DFT results

[Ba(C6H5O2)(H2O)8]+ in aqueous media, capped square antiprismatic, singlet, ligand bound by 1 phenolic O, protonated at phenolic O; ligand, in any protonation state: catecholate by ωB97M-V/SMD//B3LYP-D4 with no outer waters -> intrinsic atomic orbital charge on Ba 1.82 e, intrinsic atomic orbital charge on the catecholate ligand -0.95 e, mean intrinsic atomic orbital charge per water ligand 0.02 e, intrinsic atomic orbital charge on the most positive H 0.422 e